Simulation summary

Crystal  System  Functional  Remark  Barrier height from the separately adsorbed reactants [eV]
Br migration from adsorbed ZrBr₄ to adsorbed Al(CH₃CH(CH₂)CH₃)2 to give Al(CH₃CH(CH₂)CH₃)2Br* + ZrBr₃* on Al-terminated D023-ZrAl₃(110)  -  RPBE//rev-vdW-DF2  further bonds break past the saddle  0.68
the reaction cyclo[CH(O)CH2CH2CHCHCH2CH2CH]* + O* → cyclo[CCH(O)CH2CH2CHCHCH2CH2]* + OH* on Rh(100)  -  r2SCAN+rVV10//rev-vdW-DF2  the same calculation in rev-vdW-DF2 missed its lab check  0.98
Langmuir–Hinshelwood step HCOOH* + O* → HCOO* + OH* on the (110) surface of Mo precovered with 6.2 O per nm²  surface cell area 1.12 nm²  RPBE//rev-vdW-DF2  the layer rearranges into a higher form than its reference, and a lower one may exist  0.23
the reaction Ni(tmeda)Cl* + Al(CH3)2Cl2* → Ni(tmeda)(CH3)Cl* + Al(CH3)Cl2* on Al-terminated NiAl(100)  tmeda: tetramethylethylenediamine  r2SCAN+rVV10//rev-vdW-DF2  the same calculation in rev-vdW-DF2 missed its lab check  1.73